1. dissociation of adsorbed Mo(N(CH₃)₂)4 into adsorbed Mo(N(CH₃)₂)3 and adsorbed N(CH₃)₂ on Mo(321) carrying 5.4 Al atoms per nm², A = 1.67 nm²: harmonic transition-state theory on rev-vdW-DF2 (remark: this method missed its lab check on clean surfaces' barriers; may be too fast, as any rise to the separated fragments isn't counted) decadic logarithm of the forward rate coefficient in s⁻¹ at 200 °C 11.8, decadic logarithm of the forward rate coefficient in s⁻¹ at 300 °C 12.1, decadic logarithm of the forward rate coefficient in s⁻¹ at 400 °C 12.3, log10 of the probability of reaction per surface impingement from the gas at 300 °C 0.0